First-principles data

Within rev-vdW-DF2, the surface reaction SiCl₄_ads → SiCl₃_ads + Cl_ads on single-crystal W(110) (remark: not checked against measurements) is found to have a ΔE_rxn (species adsorbed separately) of -2.68 eV.
Within rev-vdW-DF2, Rh(CH₂CHCH₂)(CO)* → Rh(CH₂CHCH₂)* + CO* on Si-terminated RhSi(011) (MnP type, lattice parameters b < a < c) (remark: this method puts whole depositions too far uphill) is found to have a ΔE_rxn (species adsorbed separately) of 0.40 eV.
N₂* cracking to 2 atomic N* on a NiAl(110) slab with an Al/Ni mixed termination was studied in optB88-vdW//rev-vdW-DF2 (remark: not checked against measurements), where its ΔE_rxn (species adsorbed separately) equals -0.76 eV.
the reaction Ru(chd)(CO)2* → Ru(chd)(CO)* + CO* on Ru(10-11) (chd: 1,3-cyclohexadiene) was studied in RPBE//rev-vdW-DF2 (remark: this method puts whole depositions too far uphill), where its ΔE_rxn (species adsorbed separately) equals -0.23 eV.
Within rev-vdW-DF2//r²SCAN+rVV10, the reaction O-[C3H7Cl2Si]* + MoCl5 → O-MoCl4* + [C3H7Cl2Si]Cl at a full inhibitor layer of trichloro(propyl)silane (bound by Si(nPr)Cl3 + H* → SiC3H7Cl2* + HCl; 2.7 per nm²), less one molecule per cell, on a-Al₂O₃ with an OH site density of 7.2 sites/nm² (A = 1.11 nm² per cell) (remark: not checked against measurements; one patch of a glass that a learned potential made; the slab has a lower form) is found to have an adsorbed-product state energy with respect to the isolated reactants of -0.46 eV and an energy of the separated products relative to the separated reactants of -0.23 eV.
Within RPBE//rev-vdW-DF2, the surface step CH₃C(O)O* + O* → CH₂C(O)O* + OH* on the (321) face of molybdenum (remark: not checked against measurements) is found to have a ΔE_rxn (species adsorbed separately) of 0.97 eV.
Within RPBE//rev-vdW-DF2, the transfer of SiI from adsorbed cyclo[C(CH₃)(SiI)CHCHCHCH] to the Si-terminated (011) face of PtSi (axis order b < a < c) to leave an adsorbed MeCp ligand (remark: not checked against measurements) is found to have a ΔE_rxn (species adsorbed separately) of -0.32 eV.
The reaction Ru(C6H6)(chd) → Ru(chd)* + C6H6* (Ru(C6H6)(chd) = (benzene)(1,3-cyclohexadiene)ruthenium) on bare (0001) face of cobalt (A = 0.84 nm² per cell) was studied in optB88-vdW//r²SCAN+rVV10 (remark: not checked against measurements), where its reaction energy before product desorption, relative to the separated reactants, with the surface annealed equals -2.42 eV.
Within r²SCAN+rVV10//rev-vdW-DF2, the reaction CCCC* → 2 C2* on Si-terminated NiSi2(111) (remark: not checked against measurements; the surface itself rearranges) is found to have a ΔE_rxn (species adsorbed separately) of 0.07 eV.
The reaction Cl* + H* → HCl(g) (recombinative desorption) at neighbouring atoms of two dimers in one row (Si-Cl and Si-H) on otherwise H-passivated Si(001)-(2×1) surface with the first atom dimerized with a single Ga atom (no H on Ga, 2.36 nm² surface cell) was studied in r²SCAN+rVV10 (remark: not checked against measurements), where its reaction energy including product desorption equals 3.09 eV, its reaction energy to the adsorbed products, before desorption equals 2.84 eV and its desorption energy of the gaseous product equals 0.25 eV.
the reaction of adsorbed MoO(OH) with adsorbed H to form adsorbed MoO and adsorbed H₂O on the Si-terminated (110) facet of Mo₅Si₃ was studied in rev-vdW-DF2 (remark: this method puts whole depositions too far uphill), where its ΔE_rxn (species adsorbed separately) equals 1.29 eV.
Within r²SCAN+rVV10//rev-vdW-DF2, the reaction Al(N(CH3)2)F2* → AlF2* + N(CH3)2* on Al/Ir-terminated IrAl(110) (remark: this method puts whole depositions too far uphill) is found to have a ΔE_rxn (species adsorbed separately) of 0.32 eV.